- RuPt (R-3m, #166), under biaxial strain of +1% in the (0001) plane: DFT-LDA minimum optical phonon frequency ω$_{min}$ at the Γ point (imaginary modes negative) 119.8 cm-1
- GeSn$_{7}$ (P-43m, #215): PET-OMAD-S (machine-learned potential) minimum optical phonon frequency ω$_{min}$ at the Γ point (imaginary modes negative) 32.83 cm-1
- Ge3Si (P3m1), +1.5% biaxial strain in the (0001) plane: r2SCAN meta-GGA minimum optical phonon frequency ω$_{min}$ at the Γ point (imaginary modes negative) 57.04 cm-1
- NaBiO$_{3}$ (C2/m, #12): DFT (PBEsol) minimum optical phonon frequency ω$_{min}$ at the Γ point (imaginary modes negative) 94.79 cm-1
- InTe (P-6m2, #187): PBE+D3(BJ) minimum optical phonon frequency ω$_{min}$ at the Γ point (imaginary modes negative) 17.16 cm-1
- SnSi$_{5}$C$_{6}$ (P3m1, #156): PET-OMat-S (machine-learned potential) minimum optical phonon frequency ω$_{min}$ at the Γ point (imaginary modes negative) 88.81 cm-1
- In$_{4}$PAs$_{3}$ (Pmm2, #25), under biaxial strain of +2.4% in the (001) plane: GFN1-xTB (tight binding) minimum optical phonon frequency ω$_{min}$ at the Γ point (imaginary modes negative) 21.59 cm-1
- AlWN2 (R-3m): PET-MAD-S 1.6 (machine-learned potential) minimum optical phonon frequency ω$_{min}$ at the Γ point (imaginary modes negative) 222.6 cm-1
- LiAg$_{2}$SbI$_{6}$ (P4/m, #83): DFT (PBE) minimum optical phonon frequency ω$_{min}$ at the Γ point (imaginary modes negative) -58.48 cm-1
- rock-salt CdS, under biaxial strain of +3% in the (001) plane: DFT (PBEsol) minimum optical phonon frequency ω$_{min}$ at the Γ point (imaginary modes negative) 70.26 cm-1
- β-GaS, under biaxial strain of -0.75% in the (0001) plane: DFT-LDA minimum optical phonon frequency ω$_{min}$ at the Γ point (imaginary modes negative) 13.67 cm-1
- RuAl$_{2}$ (I4/mmm, #139), -0.5% uniaxial strain parallel to [100]: DFT (PBEsol) minimum optical phonon frequency ω$_{min}$ at the Γ point (imaginary modes negative) 253.1 cm-1
- Cd$_{2}$SnS$_{3}$ (P-3m1, #164): PET-OMat-S (machine-learned potential) minimum optical phonon frequency ω$_{min}$ at the Γ point (imaginary modes negative) 35.57 cm-1
- MgZn$_{2}$PSb (P4mm, #99): PET-OMat-S (machine-learned potential) minimum optical phonon frequency ω$_{min}$ at the Γ point (imaginary modes negative) 15.66 cm-1
- Re$_{3}$Mn$_{3}$In$_{2}$C$_{2}$ (Pmmm, #47): PET-OMat-S (machine-learned potential) (remark: not the ground state) minimum optical phonon frequency ω$_{min}$ at the Γ point (imaginary modes negative) 72.66 cm-1
- CdHgS$_{2}$ (P-4m2, #115), cell parameters taken from CdHgSe$_{2}$: DFT (PBEsol) minimum optical phonon frequency ω$_{min}$ at the Γ point (imaginary modes negative) 38.30 cm-1